{"compound": "ScPtNiGa", "space_group": "P6₃mc", "system": "(10-10) facet, 3.6 Å film", "method": "PBEsol", "remark": "doubtful", "density of electronic states g(E) within roughly 0.2 eV on either side of the Fermi level [states/eV per atom]": 0.732}